DFT results

Calculations on a surface O atom (bonded to H and Hf, and to Sn of the adsorbate; 0.1 Å above the adsorbate-free surface's top heavy atom) beside intact adsorbed Sn(NMe2)4 on hydroxyl-covered monoclinic HfO$_{2}$($\bar{1}$11) with OH densities of 2.3 nm⁻² (terminal) and 2.3 nm⁻² (bridging) (coverage 0.76 per nm²) with r2SCAN on r2SCAN+rVV10 geometries (remark: at best metastable, as a reacted form is lower) yield a ground-state partial charge on O from Bader analysis of -1.32 e and a net Bader charge of the core-ionized oxygen atom, core-hole charge included of -0.83 e.

Calculations on a surface O atom (bonded to 3 Ti; accepting an H bond from N; 0.1 Å below the adsorbate-free surface's top heavy atom; one of 3 alike) beside reacted Hf(NMe2)4 (turned into C8H27HfN4 (with H3 from the slab, on O)) on TiN(111) with a mixed O/OH termination (O:OH = 2:1) filling all sites of the next N layer (coverage 0.62 per nm²) with r2SCAN on r2SCAN+rVV10 geometries (remark: an idealized termination; other products may be lower; the hole is probably overscreened in this small cell) yield a net Bader charge of the core-ionized oxygen atom, core-hole charge included of -0.82 e.

With r2SCAN on r2SCAN+rVV10 geometries, we obtain for an O atom (in C6H17HfN2O; bonded to H and Hf; accepting 2 H bonds from O) of the adsorbed product of the step O-Hf(NEtMe)3* + H2O → O-Hf(NEtMe)2(OH)* + HNEtMe (earlier: Hf(NEtMe)4 binds at O-H and loses NEtMe as HNEtMe) on a-Ta$_{2}$O$_{5}$ with OH coverage of 4.7 nm⁻² (coverage 0.79 per nm²) (remark: one small patch, and a learned potential made the glass; the surface is metastable, as it has a lower form; the product may have lower forms) a ground-state partial charge on O from Bader analysis of -1.29 e, a net Bader charge of the core-ionized oxygen atom, core-hole charge included of -0.84 e and a core-hole-induced increase in the adsorbate's Bader electron count (overestimates CT) of 0.15.

With r²SCAN, we obtain for an additional O atom in a-W$_{39}$Si$_{23}$N$_{38}$ (in one cell, at the highest saddle of the easiest endless path, with nearby atoms Si 1.70, Si 1.81, N 2.34 Å away) (remark: a learned potential made the glass) a partial charge on oxygen from Bader analysis of -1.57 e, a rough estimate of the partial volume of oxygen of 5.2 Å3 and a largest single-atom displacement in the host matrix (species: Si) of 0.98 angstrom.

Calculations on the complex formed by Sr at the Hf position and Sr at the Hf position in ordered Hf$_{0.5}$Zr$_{0.5}$O$_{2}$ (space group Pc, #7) (polar orthorhombic phase, Hf and Zr in alternate (001) planes, charge -2, atom: O with 1 O at 1.50 Å, 1 Zr at 2.11 Å, 2 Sr at 2.34 to 2.47 Å and 1 Hf at 2.81 Å, 2.3 Å from the defect) with r²SCAN yield a ground-state q$_{Bader}$(O) of -0.72 e and a change in O Bader charge relative to the perfect crystal of 0.60 e.

With r²SCAN, we obtain for the complex formed by Be at the Ga position and Cl at the O position in β-gallium sesquioxide (charge +2, on the O site with 3 Ga at 1.84 to 1.94 Å and the Ga site with 4 O at 1.84 to 1.87 Å, atom: O with 1 Cl at 1.69 Å and 2 Ga at 1.99 to 2.20 Å, 1.7 Å from the defect) (remark: the ground state's spin is unsure) a ground-state q$_{Bader}$(O) of -0.86 e.

Calculations on a surface O atom (bonded to Si, and to Ta of the adsorbate; accepting an H bond from N; level with the adsorbate-free surface's top heavy atom) beside intact adsorbed TaCl5 on β-Si$_{3}$N$_{4}$ (0001) facet functionalized with OH at 6.0/nm² and NH at 6.0/nm² (coverage 0.67 per nm²) with r2SCAN on r2SCAN+rVV10 geometries (remark: the surface is metastable, as it has a lower form; a bond of the surface opens) yield a ground-state partial charge on O from Bader analysis of -1.45 e and a net Bader charge of the core-ionized oxygen atom, core-hole charge included of -0.87 e.

Calculations on the complex formed by Mg at the Zr position and Si at the Zr position in monoclinic zirconium(IV) oxide (charge -2, atom: O with 1 Si at 1.64 Å, 1 Mg at 2.01 Å and 1 Zr at 2.07 Å, 1.6 Å from the defect) with r²SCAN yield a ground-state q$_{Bader}$(O) of -1.51 e and a change in O Bader charge relative to the perfect crystal of -0.21 e.

Calculations on the complex formed by F at the O position and Zr at the La position in hexagonal lanthanum sesquioxide (space group P$\bar{3}$m1, #164) (charge +2, on the O site with 6 La at 2.73 Å, atom: O with 1 Zr at 2.17 Å, 4 La at 2.70 to 2.88 Å and 2 O at 2.76 to 2.80 Å, 2.2 Å from the defect) with r²SCAN yield a ground-state q$_{Bader}$(O) of -1.42 e and a change in O Bader charge relative to the perfect crystal of 0.02 e.

With r2SCAN on r2SCAN+rVV10 geometries, we obtain for a surface O atom (bonded to Ti, and to Si of the adsorbate; accepting an H bond from O; 0.1 Å above the adsorbate-free surface's top heavy atom) beside the adsorbed product of the step O-H* + SiH(NMe2)3 → O-SiH(NMe2)2* + HNMe2 on (001)-oriented anatase TiO$_{2}$ after surface hydroxylation (4.7 × 10¹⁴ terminal OH groups/cm²) (coverage 0.78 per nm²) (remark: the real surface's full reconstruction is left out; the product may have lower forms) a ground-state partial charge on O from Bader analysis of -1.41 e and a net Bader charge of the core-ionized oxygen atom, core-hole charge included of -0.84 e.

With r²SCAN, we obtain for the complex formed by N at the O position and H in an interstitial position in hexagonal germanium(IV) oxide (charge 0) an O Bader charge averaged over 2 atoms located 3.4 Å from the center of the defect of -1.26 e and a Ge Bader charge averaged over 2 atoms located 3.6 Å from the center of the defect of 2.52 e.

Calculations on an O atom (in a molecule with no bond to the surface; bonded to H and O; accepting an H bond from O, donating an H bond to O) of intact adsorbed H2O2 on hydroxyl-terminated α-Al$_{2}$O$_{3}$(0001) at a bridging OH coverage of 15.3 nm⁻² (coverage 0.73 per nm²) with r2SCAN on r2SCAN+rVV10 geometries yield a ground-state partial charge on O from Bader analysis of -0.67 e.

With r2SCAN on r2SCAN+rVV10 geometries, we obtain for a surface O atom (bonded to Si, and to C of the adsorbate; 1.7 Å below the adsorbate-free surface's top heavy atom) beside reacted CF2 (inserted into a surface Si-O bond) on amorphous SiO$_{2}$ with 4.1 F atoms/nm² (coverage 0.69 per nm²) (remark: one small patch, and a learned potential made the glass; the surface is metastable, as it has a lower form; other products may be lower) a ground-state partial charge on O from Bader analysis of -1.41 e and a net Bader charge of the core-ionized oxygen atom, core-hole charge included of -0.79 e.

Calculations on an O atom (bonded to O, and to Si of the surface; O-O 1.51 Å, O-surface Si 1.76 Å) of intact adsorbed O2 on Si0.5Ge0.5(100)-(2×1), with one Cl on each dimer atom (coverage 0.82 per nm²) with r2SCAN on r2SCAN+rVV10 geometries (remark: one random arrangement of the alloy; at best metastable, as a reacted form is lower; a bond of the surface opens; less sure, as electrons probably drifted into a level that the hole pulls down) yield a net Bader charge of the core-ionized oxygen atom, core-hole charge included of -0.54 e and a core-hole-induced increase in the adsorbate's Bader electron count (overestimates CT) of 0.70.

Calculations on the complex formed by Ge at the Y position and a missing O atom in bixbyite yttrium sesquioxide (charge -3, on the Y site with 6 O at 2.25 to 2.33 Å) with r²SCAN yield a Q_O (Bader, single atom at r = 2.3 Å from the defect centre) of -1.38 e, a Q_Y (Bader, single atom at r = 2.9 Å from the defect centre) of 2.13 e, an Y Bader charge averaged over 2 atoms located 3.0 Å from the center of the defect of 2.07 e, a Q_O (Bader, single atom at r = 3.1 Å from the defect centre) of -1.45 e, a Q_O (Bader, single atom at r = 3.3 Å from the defect centre) of -1.43 e and a Q_O (Bader, single atom at r = 3.4 Å from the defect centre) of -1.43 e.

Calculations on a surface O atom (bonded to 3 In, and to Ta of the adsorbate; 0.5 Å below the adsorbate-free surface's top heavy atom) beside reacted TaCl5 (split into Cl4Ta (on In and O) and Cl (on In)) on clean (111) facet of bixbyite-structured In$_{2}$O$_{3}$ (coverage 0.56 per nm²) with r2SCAN on r2SCAN+rVV10 geometries (remark: other products may be lower) yield a ground-state partial charge on O from Bader analysis of -1.28 e and a net Bader charge of the core-ionized oxygen atom, core-hole charge included of -0.81 e.

With r2SCAN on r2SCAN+rVV10 geometries, we obtain for an O atom (in C6MoO5; bonded to C, and to Ti of the surface) of reacted Mo(CO)6 (split into C6MoO5 (on Si and Ti) and O (on Si and Ti)) on bare (001) surface of C54-TiSi$_{2}$ (coverage 0.64 per nm²) (remark: the thin slab distorts; the surface is metastable, as it has a lower form; other products may be lower) a ground-state partial charge on O from Bader analysis of -1.25 e, a net Bader charge of the core-ionized oxygen atom, core-hole charge included of -0.79 e and a core-hole-induced increase in the adsorbate's Bader electron count (overestimates CT) of 0.67.

With r2SCAN on r2SCAN+rVV10 geometries, we obtain for an O atom (bonded to C, and to Ru of the surface) of intact adsorbed Ru(acac)3 on pristine Ru(0001) (coverage 0.63 per nm²) (remark: partly dissociated, with a bond stretched by over 18%) a ground-state partial charge on O from Bader analysis of -1.10 e, a net Bader charge of the core-ionized oxygen atom, core-hole charge included of -0.72 e and a core-hole-induced increase in the adsorbate's Bader electron count (overestimates CT) of 0.78.

Calculations on a surface O atom (bonded to H and 2 Zn; accepting an H bond from O; 0.1 Å above the adsorbate-free surface's top heavy atom; one of 2 alike) beside intact adsorbed HfCp(NMe2)3 on hydroxylated wurtzite ZnO(0001) (5.6 bridging OH/nm²) (coverage 0.92 per nm²) with r2SCAN on r2SCAN+rVV10 geometries (remark: the slab has an unscreened polarization field; partly dissociated, with a bond stretched by over 18%; a bond of the surface opens) yield a ground-state partial charge on O from Bader analysis of -1.29 e.